First-principles data

HSE06 ΔSCF run on amorphous HfO2 on amorphous InGaZnO4, O atom (bonded to 1 Zn at 2.06 Å and 3 In at 2.12 to 2.18 Å; 5.3 Å from the defect's centre; 4.7 Å into the amorphous InGaZnO4 from the other interface) at an O vacancy (charge +2; 6.3 Å into the amorphous InGaZnO4 from the interface) in a stack (remark: atoms' shifts narrowly missed their lab check; one small model of the interface; includes a wider rearrangement of the stack; atoms move off their sites) finished: O 1s core-level shift relative to the same atom in the defect-free structure = 1.10 eV
BEEF-vdW on rev-vdW-DF2 geometries run on clean (-111) surface of monoclinic ZrO2, ordered monolayer of the carboxylic acid C13H23F3O2 (R-COOH → RCOO* + H*, R = 12,12,12-trifluorododecyl, H* on a surface anion), 2-molecule cell, 4.51 molecules/nm² (remark: not checked against measurements) finished: SAM formation energy per molecule vs the unfunctionalized surface and gas-phase precursor (negative if exothermic) = -1.91 eV
r2SCAN+rVV10 on r2SCAN geometries run on Pt atom dissolved interstitially in amorphous Si2N2O, in charge state 0, mean value across supercells (remark: not checked against measurements; a learned potential made the glass; the guest binds to a flaw of the glass in some cells) finished: energy barrier to migrate 10 Å from the most stable site = 3.15 eV
rev-vdW-DF2 run on elementary step SiCl4* → SiCl3* + Cl* on CoSi(100) (Co/Si termination, PF3 precoverage 3.4 nm⁻²), slab area 1.17 × 10⁻¹⁴ cm² per cell (remark: this method missed its lab check on clean surfaces' barriers; DFT didn't follow the whole path) finished: activation energy from the adsorbed reactant = 0.45 eV, coverage-induced shift of the transition-state energy from its clean-surface value, both relative to the gas phase = -0.11 eV
r2SCAN+rVV10//rev-vdW-DF2 run on SiH3 on Si-terminated tetragonal WSi2(112) at an initial Si adatom coverage of 7.2 × 10¹⁴ cm⁻², slab area 1.24 × 10⁻¹⁴ cm² per cell (remark: the same calculation in rev-vdW-DF2 missed its lab check on clean surfaces; the surface itself rearranges; an adsorbed state may be short-lived) finished: change in adsorption energy relative to the clean surface (positive = weaker binding) = 0.08 eV
harmonic transition-state theory on optB88-vdW//rev-vdW-DF2 run on Zn(C2H5)2_ads + WOF4_ads → Zn(C2H5)2F_ads + WOF3_ads over W(110) (remark: the same calculation in rev-vdW-DF2 missed its lab check on barriers; only an estimate, as no saddle converged; further bonds break past the saddle) finished: lg(k_f/s⁻¹) at 200 °C, site-normalised, unit coverages = -9.9, lg(k_f/s⁻¹) at 300 °C, site-normalised, unit coverages = -5.9, lg(k_f/s⁻¹) at 400 °C, site-normalised, unit coverages = -3.0
r2SCAN molecular dynamics run on AlAs (space group F-43m), recoiling Al atom, bonded to 4 As, 144-atom cell at 0 K, kicked about 3° off [-1-1-1], 68° from pointing at a bonded neighbour, on a line that passes 2.1 Å from the As atom 4.2 Å ahead, one trajectory after a recoil of 9.09 eV finished: displacement of the primary knock-on atom from its lattice site at 36.08 fs = 2.44 angstrom, displacement of the primary knock-on atom from its lattice site at 54.34 fs = 3.20 angstrom, displacement of the primary knock-on atom from its lattice site at 83.95 fs = 3.95 angstrom, displacement of the primary knock-on atom from its lattice site at 122.91 fs = 4.75 angstrom, displacement of the primary knock-on atom from its lattice site at 181.35 fs = 4.78 angstrom, displacement of the primary knock-on atom from its lattice site at 273.87 fs = 5.13 angstrom
PBEsol on HSE06 geometries run on cubic GaAs, H_i-N_As complex, charge 0, spin 1/2, about C3v symmetry, nucleus: As with 4 Ga at 2.45 to 2.46 Å, 10.3 Å from the atom with the most spin, mean of 3 alike (remark: the isotropic part lacks core polarization; in a test radical the isotropic part was over 25% off the all-electron value) finished: isotropic hyperfine coupling to arsenic-75 = 13.2 MHz, ⁷⁵As dipolar hyperfine coupling A_dip (A∥ = A_iso + 2A_dip) = 0.40 MHz
TASK on r2SCAN geometries run on Sn-doped Si3Ge (P-4m2, 1.04% of Si sites substituted, 3.8×10²⁰ cm⁻³), ordered alloy, periodic neutral dopants, 2Si+2Ge neighbor site, undoped r2SCAN lattice parameters, site sym. mm2, w/o SOC (remark: not checked against measurements; another form is close in energy, and other methods may prefer it) finished: rms electron–impurity matrix element times supercell volume at momentum transfer 0.57 Å⁻¹, 0.21 eV from the band edge = 28 eV Å³
r2SCAN+rVV10 run on OH-terminated m-HfO2(-111) (terminal OH: 2.3 nm⁻², bridging OH: 2.3 nm⁻²), C atom (in C12H29N3Ta; bonded to 3 H and C; one of 7 alike) of the adsorbed product of the step O-H* + Ta(NtBu)(NEt2)3 → O-Ta(NtBu)(NEt2)2* + HNEt2, surface concentration Γ = 0.76 nm⁻² (remark: the product may have lower forms) finished: r(C-H) = 1.09 angstrom, bonded C–C distance = 1.52 angstrom, height above the topmost non-hydrogen atom of the adsorbate-free surface = 2.5 angstrom
harmonic transition-state theory on optB88-vdW//rev-vdW-DF2 run on hydrogen transfer to the surface (Nb(CH3)3Cl2* → Nb(CH2)(CH3)2Cl2* + H*) on Si-terminated NbSi2(10-12) with an initial Si adatom density of 13.7 nm⁻², slab area 1.53 × 10⁻¹⁴ cm² per cell (remark: the same calculation in rev-vdW-DF2 missed its lab check on clean surfaces' barriers; an adsorbed state may be short-lived; a ligand has nearly left the adsorbed molecule; the layer has a lower arrangement that the search missed; may be too fast, as any rise to the separated fragments isn't counted) finished: log10 of the rate constant of the forward reaction in s⁻¹ at 200 °C = 1.8, log10 of the rate constant of the forward reaction in s⁻¹ at 300 °C = 3.7, log10 of the rate constant of the forward reaction in s⁻¹ at 400 °C = 5.1
r2SCAN+rVV10//rev-vdW-DF2 run on surface reaction CH3CH2OH(ads) → CH2CH2OH(ads) + H(ads) on Rh(111) precovered with 1.9 ethylcyclopentadienyl groups per nm², slab area 1.57 × 10⁻¹⁴ cm² per cell (remark: the same calculation in rev-vdW-DF2 missed its lab check on clean surfaces' barriers; the slab's lower magnetic state isn't used) finished: activation energy from the adsorbed reactant = 0.67 eV, E_a,rev (from separately adsorbed products) = 0.83 eV